First-principles data

W_5 on low-temperature (α) cristobalite SiO2(101), 4.9 F·nm⁻², lowest-energy structure found, unreacted with the surface by r²SCAN+rVV10 (remark: this method missed its lab check; a much lower form may have been missed; rests on an intact structure that is metastable against reacting with the surface) → energy required to detach a single atom from the cluster onto the bare surface as an isolated adatom 6.81 eV
a 5-atom Ir cluster on bare TiN(111), ending in Ti, lowest form found, unreacted with the surface by RPBE (remark: the same calculation in r2SCAN+rVV10 missed its lab check; a larger cell may hold a lower, longer shape; the program warned about an electronic state; the slab's magnetism may be an artefact) → energy required to detach a single atom from the cluster onto the bare surface as an isolated adatom 0.03 eV